(11-20)-oriented ordered AlP₀.₅As₀.₅ surface in R3m, 5.9 Å thick film / r²SCAN / calculated Eg^dir: 0.629 eV
ScAuGe in F-43m / PET-OMat-S (machine-learned potential) / enthalpy of formation: -0.71 eV per atom
Hf₂ZrScSi₂Ge₂ in Pm / SevenNet-l3i5 (machine-learned potential) / volume per atom: 18.2 Å³ per atom
(11-20)-oriented ordered Ba₀.₅Sr₀.₅FI surface in R-3m, 4.3 Å thick film / GGA-PBEsol / VBM depth below vacuum: 5.76 eV